Simulation summary

Task: estimate the SevenNet-0+D3(BJ) (machine-learned potential) result for CdZn7S6Te2 (P3m1).
Answer: formation energy from the elements -0.67 eV atom⁻¹

Task: estimate the r2SCAN result for the cobalt aluminum silicide Co8Al3Si5 (P1).
Answer: crystal density 6.478 g/cm³, average nearest-neighbor distance ⟨dNN⟩ 2.294 Å, a-axis lattice constant 6.243 Å, unit-cell parameter b 6.292 Å, length of lattice vector c 6.329 Å and average distance between Si and its 13 nearest neighbours 2.559 Å

Task: estimate the WC result for the (11-20) face of Ba-Au-Sn compound BaAuSn (P-6m2) (d_slab = 4.9 Å).
Answer: work function φ 3.06 eV

Q: What does HSE06+D3(BJ) give for Sb_Te (site 5 of 5) in ordered Bi2S0.5Te2.5 (P1) (1 out of 15)?
A: The theoretical widest band gap in the vicinity of the Fermi level is 0.442 eV and the theoretical HOMO-LUMO gap is 0.000 eV.

Task: estimate the PBEsol+D3(BJ) result for the (010) face of Au-Ag compound Au5Ag (Cmmm) (d_slab = 12.4 Å) (remark: doubtful: it includes the strain energy of another functional's geometry).
Answer: specific surface energy 2.07 J m⁻²

Q: What does SG4 give for the (10-10) face of Sc-Pt-Ag compound Sc3Pt2Ag3 (P-62m) (d_slab = 6.3 Å)?
A: The work function φ is 3.52 eV.

Q: What does r2SCAN give for Ba_K in rubidium potassium mercury telluride RbKHgTe (F-43m) (1 out of 8) (remark: doubtful: the moment doesn't fit the electron count, so bands are partly filled on this k-mesh)?
A: The M_tot per cell is 0.676 μ_B and the maximum local spin moment is 0.030 μ_B.

Q: What does LDA give for the (100) surface of MgAl2GeN4 (I-42m) (11.3 Å film)?
A: The conduction band minimum below the vacuum level is 6.11 eV.

Q: What does PBEsol give for Pt substituting for Au (site 1 of 2) in Pd12Au3Sb (P4/mmm) (1 in 6)?
A: The ΔE_sub is 0.21 eV.

Q: What does LDA give for the palladium tin arsenide Pd5SnAs2 (Immm)?
A: The theoretical Eg is 0.00 eV.

Q: What does HSE06 give for neutral V_Pt in Mg-Pt-Ga compound MgPt2Ga (P63/mmc) (32-atom host supercell, chemical potentials taken from the elemental phases) (remark: doubtful: it includes the strain energy of another functional's geometry)?
A: The formation energy is 1.44 eV.

Task: estimate the r2SCAN result for the Nb-Ir-Al compound NbIr4Al5 (P4/mmm).
Answer: V/N 14.0 Å3/atom

Task: estimate the r2SCAN result for Pt substituting for Pd in Ti3Pd (Pm-3n) (1 in 8).
Answer: ΔE_sub -1.39 eV

Q: What does HISS+SOC give for the (110) face of ordered Ga0.5Al0.5Sb (I-42d) (d_slab = 4.3 Å)?
A: The E_vac − E_VBM is 5.58 eV.

In experiments on Ga0.6Al0.4As (alloy, F-43m), the band gap is 1.92 eV (film, 296 K, band-edge photoluminescence peak energy, composition by AES).
Task: estimate the MS2 result for ordered Ga0.6Al0.4As (Cm).
Answer: theoretical widest band gap in the vicinity of the Fermi level 1.269 eV and theoretical HOMO-LUMO gap 1.269 eV

Q: What does r2SCAN+rVV10 give for a 2D slab of α-ruthenium(III) iodide (R-3) (layer count 1)?
A: The formation energy from the elements is -0.35 eV atom⁻¹.